Simulation summary

We ran DFT (r2SCAN) on Nb₂GaC MAX phase [P6₃/mmc] and found that its Nb RMS displacement per axis at 0 K is 0.031 angstrom, its Ga RMS displacement per axis at 0 K is 0.045 angstrom and its C RMS displacement per axis at 0 K is 0.051 angstrom.